Formula & Space group & System & Method & Remark & Work function Φ [eV] \\
\hline
Sc4RhAu2Ag(10-10) slab & R-3m & 5.4 Å film & r2SCAN+SOC & - & 3.42 \\
PdNiSn4(010) slab & P2_1/c & 13.9 Å film & DFT (r2SCAN) & - & 4.25 \\
HfTi2Te6 & P-31m & two-dimensional crystal, 4 layers & rev-vdW-DF2 & doubtful & 4.95 \\
In2S3 & - & point defect Cl_S (site 3 of 3) in a sheet, 1 in 12 & r2SCAN+D4 & doubtful & 4.30 \\
hexagonal FeGe & P6/mmm & (10-11) surface, 10.6 Å film & DFT-LDA & - & 4.98 \\
Zr8CN2(010) slab & C2/m & 7.7 Å film & hybrid DFT (HSE06) & - & 3.03 \\
ScBiS2 & - & (010) film, about 7 Å thick ({11-20} on the underlying hexagonal axes), with Y for the outermost Sc & vdW-DF-cx & doubtful & 3.29 \\
Sc2Hf2Co3(0001) slab & R-3m & 14.0 Å film & hybrid DFT (HSE06) & - & 2.96 \\
Mg2LaZn2Sn2 & R-3m & (11-20) surface, 9.4 Å film & r2SCAN+SOC & - & 3.88 \\
HfNAt & - & point defect C_N in a sheet, 1 in 8 & DFT (r2SCAN) & doubtful & 5.30 \\
Co3Ga2Al2 & R-3m & (0001) surface, 19.2 Å film & DFT (PBEsol) & - & 4.85 \\
Zr3O(10-10) slab & R-3c & 8.1 Å film & optPBE-vdW & - & 3.35 \\
CeNi2Ge2(100) slab & I4/mmm & 6.1 Å film & DFT (PBEsol) & - & 3.87 \\
Co2PtNi2Al5 & - & (101) film, about 8 Å thick (on the ordered crystal's own axes), with Si for the outermost Al & DFT (PBEsol) & - & 4.54 \\
Ga6Sn(100) slab & P4/nbm & 8.6 Å film & WC & - & 4.09 \\
CaMgLa2(110) slab & P4mm & 10.4 Å film & BEEF-vdW & - & 3.03 \\